First-principles data

- amorphous In-Zn-O with In:Zn = 1:5, O atom (neighbours Zn at 1.95 Å (which has 4 O), Zn at 1.98 Å (4 O), In at 2.13 Å (5 O), In at 2.28 Å (5 O); 2.48 Å from the defect) at an O vacancy (charge 0; the missing O was bonded to 2 In and 2 Zn; nearest metals Zn at 1.7 Å, In at 1.9 Å, In at 2.3 Å, Zn at 2.3 Å and Zn at 2.9 Å): LAK ΔSCF on r2SCAN geometries (remark: not checked against measurements; a learned potential made the glass; it may ionize in a larger cell) E$_B$(O 1s) − ⟨E$_B$(O 1s, defect-free film)⟩ 0.14 eV
- hydroxylated monoclinic HfO$_2$($\bar{1}$11) surface (2.3 terminal OH/nm², 2.3 bridging OH/nm²), O atom (in C9H21O3Ti; bonded to C and Ti) of the adsorbed product of the step O-H* + Ti(OiPr)4 → O-Ti(OiPr)3* + iPrOH, areal coverage of 0.76 per square nanometer: r2SCAN ΔSCF on r2SCAN+rVV10 geometries (remark: not checked against measurements; the product may have lower forms) O 1s CLS relative to the O bonded to C and Ti in gas-phase titanium(IV) isopropoxide, Ti(OiPr)4 -0.03 eV, initial-state part of the O 1s shift (relative to O bonded to C and Ti in gaseous Ti(OiPr)4) 0.99 eV